r²SCAN+rVV10 run on BPN3H9 [P21/c] finished: elastic constant C44 = 4.4 GPa, elastic constant C55 = 5.0 GPa, elastic constant C66 = 3.8 GPa, elastic constant C15 = 2.1 GPa, elastic constant C25 = -1.4 GPa, elastic constant C35 = -4.5 GPa
r2SCAN meta-GGA run on Ti4V4Mo3 [C2/m] finished: elastic constant C11 = 202 GPa, elastic constant C12 = 135 GPa, elastic constant C13 = 108 GPa, elastic constant C22 = 211 GPa, elastic constant C23 = 115 GPa, elastic constant C33 = 216 GPa
r²SCAN+rVV10 run on C6H4Cu2N2S2 [Ama2] (remark: elastically unstable) finished: elastic constant C11 = 49.0 GPa, elastic constant C12 = 28.6 GPa, elastic constant C13 = 28.7 GPa, elastic constant C22 = 44.5 GPa, elastic constant C23 = 39.0 GPa, elastic constant C33 = 196 GPa
r²SCAN+rVV10 run on K2MgSn2S6 [C2/m] finished: elastic constant C46 = 5.5 GPa
r2SCAN meta-GGA run on Ca2MgAgN [P4/mmm] finished: elastic constant C11 = 110 GPa, elastic constant C12 = 23.6 GPa, elastic constant C13 = 38.3 GPa, elastic constant C33 = 119 GPa, elastic constant C44 = 30.1 GPa, elastic constant C66 = 27.2 GPa
r2SCAN meta-GGA run on Bi2TeO5 [P21/c] finished: elastic constant C44 = 19.1 GPa, elastic constant C55 = 26.0 GPa, elastic constant C66 = 30.9 GPa, elastic constant C15 = 8.2 GPa, elastic constant C25 = 19.1 GPa, elastic constant C35 = 8.1 GPa
r²SCAN+rVV10 run on Y4SbAsTe2 [P2/m] finished: elastic constant C46 = 22.0 GPa
r²SCAN+U run on FeV6Sb3O24 [R3] finished: elastic constant C11 = 75.9 GPa, elastic constant C12 = -0.7 GPa, elastic constant C13 = 23.9 GPa, elastic constant C33 = 58.3 GPa, elastic constant C44 = 28.7 GPa, elastic constant C14 = -3.7 GPa
r2SCAN meta-GGA run on FeIr2Pt [I-4m2] finished: elastic constant C11 = 416 GPa, elastic constant C12 = 249 GPa, elastic constant C13 = 204 GPa, elastic constant C33 = 455 GPa, elastic constant C44 = 174 GPa, elastic constant C66 = 180 GPa
r2SCAN meta-GGA run on CuSbS [Pmn21] finished: elastic constant C11 = 94.9 GPa, elastic constant C12 = 59.3 GPa, elastic constant C13 = 61.5 GPa, elastic constant C22 = 128 GPa, elastic constant C23 = 71.6 GPa, elastic constant C33 = 98.8 GPa
r²SCAN+rVV10 run on SrY2Se4 [Cmcm] finished: elastic constant C44 = 24.7 GPa, elastic constant C55 = 25.5 GPa, elastic constant C66 = 43.8 GPa
r2SCAN meta-GGA run on MnV4Se8 [F-43m] finished: elastic constant C11 = 93.9 GPa, elastic constant C12 = 45.0 GPa, elastic constant C44 = 36.9 GPa
r2SCAN meta-GGA run on Lu2AlSi2 [Immm] finished: elastic constant C11 = 191 GPa, elastic constant C12 = 70.0 GPa, elastic constant C13 = 54.4 GPa, elastic constant C22 = 141 GPa, elastic constant C23 = 63.0 GPa, elastic constant C33 = 197 GPa
r²SCAN+rVV10 run on kesterite Ag2ZnSnTe4 finished: elastic constant C11 = 59.7 GPa, elastic constant C12 = 40.3 GPa, elastic constant C13 = 40.5 GPa, elastic constant C33 = 57.3 GPa, elastic constant C44 = 21.3 GPa, elastic constant C66 = 21.9 GPa
r2SCAN meta-GGA run on Mg2TeO5 [C2/c] finished: elastic constant C11 = 203 GPa, elastic constant C12 = 88.5 GPa, elastic constant C13 = 97.2 GPa, elastic constant C22 = 258 GPa, elastic constant C23 = 82.2 GPa, elastic constant C33 = 276 GPa
r2SCAN meta-GGA run on LaY2In9 [P4/mmm] finished: elastic constant C11 = 95.0 GPa, elastic constant C12 = 40.0 GPa, elastic constant C13 = 40.3 GPa, elastic constant C33 = 95.0 GPa, elastic constant C44 = 31.3 GPa, elastic constant C66 = 29.8 GPa